DFT results

ZrSiO4 (space group I41/amd, no. 141), rhenium-on-silicon substitution / HSE06 / distance between Re and its nearest neighbor O in the +3 charge state 1.69 Å / Re displacement from the ideal lattice site, charge state +3 0.01 Å / distance between Re and its nearest neighbor O in the +2 charge state 1.74 Å / Re displacement from the ideal lattice site, charge state +2 0.00 Å / distance between Re and its nearest neighbor O in the +1 charge state 1.79 Å / Re displacement from the ideal lattice site, charge state +1 0.01 Å
cubic Sc2O3 (space group Ia-3), Re on Sc's site, on the 8a site with 6 O neighbours at a mean 2.12 Å / r2SCAN / distance between Re and its nearest neighbor O in the 0 charge state 2.12 Å / Re displacement from the ideal lattice site, charge state 0 0.00 Å / distance between Re and its nearest neighbor O in the -1 charge state 2.15 Å / Re displacement from the ideal lattice site, charge state -1 0.18 Å / distance between Re and its nearest neighbor O in the -2 charge state 2.19 Å / Re displacement from the ideal lattice site, charge state -2 0.32 Å